DFT results

α-GaN, pair made of Al at the Ga position and Be at the Ga position, charge -1, atom: Be with 4 N at 1.82 to 1.85 Å, part of the defect by HSE06 ΔSCF on r2SCAN geometries (remark: such values missed their lab check, which had only other elements) => ΔE_B(Be 1s) relative to Be_Ga (q = -1) 0.07 eV
β-Ga2O3, pair made of Be at the Ga position and a vacancy on the O sublattice, charge +1, on the O site with 3 Ga at 1.84 to 1.94 Å and the Ga site with 4 O at 1.84 to 1.87 Å, atom: Be with 3 O at 1.56 to 1.58 Å, part of the defect by PBEsol ΔSCF on r2SCAN geometries (remark: such values missed their lab check, which had only other elements) => ΔE_B(Be 1s) relative to Be_Ga (q = -1) 0.80 eV
C (Fd-3m), Be on C's site next to S on C's site, charge 0, atom: Be with 3 C at 1.61 Å and 1 S at 1.76 Å, part of the defect by HSE06 ΔSCF on r2SCAN geometries (remark: such values missed their lab check, which had only other elements; one k-point can split like atoms by about 0.3 eV) => ΔE_B(Be 1s) relative to Be_C (q = -2) 3.25 eV
2H-AlN, pair made of Be at the Al position and C at the N position, charge 0, atom: Be with 3 N at 1.72 Å, part of the defect by HSE06 ΔSCF on r2SCAN geometries (remark: such values missed their lab check, which had only other elements) => ΔE_B(Be 1s) relative to Be_Al (q = -1) 0.96 eV